Computed values

GGA-PBEsol gives Ba2LuPO6 (Fm-3m) an electron effective mass of 0.41 mₑ. GGA-PBEsol gives CsPdI3 (C2/m) (remark: doubtful) an electron effective mass of 2.00 mₑ. r²SCAN predicts that Cs4MoWO4S4 (C2) has an electron effective mass of 2.36 mₑ. GGA-PBEsol gives CsNaPdO2 (C2/m) an electron effective mass of 0.74 mₑ. MS1 predicts that BaSnS3 (R-3c) has an electron effective mass of 1.13 mₑ. r²SCAN predicts that Sr4PbTeSe4 (I4/m) (remark: doubtful) has an electron effective mass of 0.18 mₑ. HLE17 predicts that Ca2BiNbO6 (R-3) has an electron effective mass of 0.73 mₑ. r²SCAN predicts that Li2ScO6Cl (R-3) has an electron effective mass of 1.12 mₑ. GGA-PBEsol gives aluminum vanadate (AlVO4) (C2/m) (remark: doubtful) an electron effective mass of 2.16 mₑ. TM predicts that NaRhTe2 (R-3m) (remark: doubtful: the gap is so narrow that the bands may be inverted) has an electron effective mass of 0.39 mₑ. WC gives Sc3RbCu2O6 (C2/m) an electron effective mass of 0.64 mₑ. vdW-DF-C09 predicts that Cs2MgBr4 (I4/mmm) has an electron effective mass of 0.37 mₑ. r²SCAN predicts that Ti4NiPt3Ge4 (P-43m) has an electron effective mass of 1.25 mₑ. GGA-PBEsol gives ordered Ga0.5Al0.5S (Pnma) an electron effective mass of 0.44 mₑ. GGA-PBEsol predicts that SrMgAsCl (R3m) has an electron effective mass of 0.21 mₑ. r²SCAN gives Cs2BaH4 (I4/mmm) an electron effective mass of 0.75 mₑ. GGA-PBEsol predicts that KYIn2I3Cl3 (P1) (remark: doubtful: two programs disagree under PBEsol) has an electron effective mass of 0.71 mₑ. PBEsol+U predicts that VTlF3 (Pm-3m) has an electron effective mass of 0.42 mₑ. r²SCAN predicts that In4BAsP2Sb2 (Cm) (remark: doubtful: the gap is so narrow that the bands may be inverted) has an electron effective mass of 0.04 mₑ. HSE gives Ca2Na2SeTeF2 (P4mm) an electron effective mass of 0.31 mₑ. GGA-PBEsol predicts that Zn2SnSe4 (I-42m) has an electron effective mass of 0.11 mₑ. LDA (VWN) predicts that Pb2CdS2Se (P-3m1) has an electron effective mass of 0.24 mₑ. GGA-PBEsol gives LiCd2InS4 (I-42m) an electron effective mass of 0.20 mₑ. LAK predicts that K2Li2MgZnTe4 (Cm) has an electron effective mass of 0.22 mₑ.